First-principles data

bare W(110), reaction Mo(CO)6 → Mo(CO)5* + CO* (dissociative adsorption), 1.13 nm² cell by r²SCAN+rVV10 => Mo-C distance at the transition state (a bond that the reaction breaks) 2.71 Å, lower bound on the transition state's imaginary frequency 122 cm-1
clean Mo(110), reaction Mo(cht)(CO)3 → Mo(cht)(CO)2* + CO* (Mo(cht)(CO)3 = tricarbonyl(cycloheptatriene)molybdenum), surface cell area 1.12 nm² by r²SCAN+rVV10 => Mo-C distance at the transition state (a bond that the reaction breaks) 2.58 Å, lower bound on the transition state's imaginary frequency 64 cm-1, zero-point correction to the transition-state energy (relative to the separated reactants) -0.13 eV